With HSE06, we obtain for P on In's site near the interface of pseudomorphic In0.5Ga0.5As on InP(001) (1.0 Å into the InP from interface 1, at a site bonded to 2 As + 2 P) (remark: one site in one model; one charge is only metastable; this method missed its lab check; includes rebonding) a vertical charge transition level above the In₀.₅Ga₀.₅As VBM (charge -1 → 0) of 0.77 eV, a relaxation energy after the vertical transition from charge -1 to 0 of 0.43 eV and a ΔQ (0/-1) of 10.4 amu^½ Å. With r2SCAN+rVV10, we obtain for ferroelectric orthorhombic (Pca2_1) Hf₀.₅Zr₀.₅O₂(001) sandwiched between RuAl(110) electrodes under short-circuit conditions (8 cation planes thick, ordered alloy, CsCl-type RuAl strained to fit the film, abrupt single-domain model, polarization counted from cubic fluorite, with 1/2 H added for each outermost cation at its top interface, polarized away from the top interface, at the interface that the polarization points away from) (remark: not checked against measurements) a furthest extent of the film's oxygen beyond its last cation layer towards the electrode of 1.59 Å. With HISS, we obtain for a Zr monovacancy in O₄SiZr (I4₁/amd) (total magnetization (μB): 0 for q = 0, 1 for q = -1, metastable minimum for q = -1) (remark: a lower electronic state was found; one charge is never the lowest (negative U); the carrier changes its orbital on the way; one vibration describes it poorly; such barriers missed their lab check, and real ones can be far lower) a Marcus electron-capture barrier, q = 0 of 0.12 eV, an E_b,p (classical, CC diagram, q = -1 before capture) of 0.00 eV and a Marcus barrier for hole capture in charge state -1 of 0.05 eV. With HSE06 on r2SCAN+rVV10 geometries, we obtain for tetragonal (P42/nmc) Hf₀.₅Zr₀.₅O₂:La,H with La at a cation-site fraction of 3.12% and H at an anion-site fraction of 1.56% (fully relaxed, single Zr₁₆Hf₁₅LaO₆₃H SQS) (remark: not checked against measurements) an energy of the highest filled state with respect to the polar Pca2_1 phase's, with the anions as the alignment reference of 0.12 eV and an E_CBM − E_CBM(polar Pca21 phase), aligned at the anions of 0.13 eV. With optB88-vdW on rev-vdW-DF2 geometries, we obtain for an ordered monolayer of the phosphonic acid C8H19O3P (R-PO(OH)2 → RPO3* + H2, R = octyl) on unmodified platinum (111) (coverage 4.28 molecules nm⁻², 2 per surface cell) (remark: this kind of calculation missed its lab check; such changes were mostly too negative; noisy by about 0.05 eV) a work function change upon coating of -1.51 eV. With RPBE//rev-vdW-DF2, we obtain for the reaction Si2Cl6* → SiCl2SiCl3* + Cl* on Si-terminated NiSi2(111) precovered with 15.6 Si per nm² (1.15 nm² cell) (remark: it binds differently on the clean surface) an E_TS(covered) − E_TS(clean), both relative to the gas phase of 0.04 eV. With RPBE on rescaled rev-vdW-DF2 geometries, we obtain for Ir in place of one Rh atom in the top plane of the Rh(110) surface (remark: the same calculation in rev-vdW-DF2 missed its lab check on pure metals) an Ir_Rh defect formation energy with chemical potentials from solid Ir and solid Rh of 0.26 eV and a segregation energy E_seg with respect to the same type of site at a depth of 5.2 Å (negative if this site is favoured) of 0.32 eV. With optB86b-vdW on r2SCAN geometries, we obtain for Si diffusion via vacancies in molybdenum phosphide (MoP) (P6̄m2) (substitutional on the Mo site, paired with V_Mo) (remark: the same calculation in r2SCAN missed its lab check; a structure wasn't relaxed in its final electronic state) a Q at fixed vacancy concentration of 3.00 eV. Calculations on random substitution of aluminum by ruthenium in intermetallic Al₃Sc (Pm3̄m) (concentration 16% on the aluminum sublattice, 12.0 per 100 sites overall) with PBEsol yield an RMS atomic displacement from lattice sites of 0.12 Å and a maximum principal strain relative to the perfect crystal at equal volume, in any cell, ±2 percentage points of 0.6 %. Calculations on an O atom (neighbours Zn at 2.01 Å (which has 4 O), Zn at 2.01 Å (4 O), Zn at 2.02 Å (4 O), Zn at 2.06 Å (4 O)) in amorphous ternary oxide containing gallium and zinc in a mole ratio of 1 to 5 (quenched sample no. 4, free of defects, convolved with a 1 eV broadening function, energies calibrated on the observed peak of ZnO) with r2SCAN with a full core hole (remark: not checked against measurements; a learned potential made the glass) yield an oxygen K-edge photoabsorption cross section at peak 1 of 2 of 1.27 Mb and an absolute height of the 2nd of 2 peaks in the oxygen K-edge absorption spectrum of 0.43 Mb. Calculations on the reaction SiCl₄* → SiCl₃* + Cl* on Ni-terminated δ-Ni₂Si(100) (axes b < a < c) precovered with 3.8 SiCl per nm² (supercell area of 1.05 nm²) with harmonic transition-state theory on rev-vdW-DF2 (remark: this method missed its lab check on clean surfaces' barriers; the saddle is mainly another motion than the bond's breaking) yield a log10 k_fwd (s⁻¹) at 200 °C of 6.7, a log10 k_fwd (s⁻¹) at 300 °C of 7.6, a log10 k_fwd (s⁻¹) at 400 °C of 8.3 and a log10 of the reverse reaction rate per site in s⁻¹ at unit coverages and 300 °C of -0.9. With HSE06, we obtain for a C atom (bonded to 1 H at 1.09 Å and 3 Si at 1.98 to 2.02 Å; 4.5 Å from the defect's centre; 0.5 Å into the amorphous SiO2 from the interface at the Si face (0001) of 4H-SiC) at an O vacancy with added 2 H (charge 0; 1.3 Å into the amorphous SiO2 from the interface at the Si face (0001) of 4H-SiC) in a stack of nitrided SiO2 on the polar faces of 4H-SiC (remark: one small model of the interface) a ground-state C partial charge from intrinsic atomic orbitals of -0.79 e.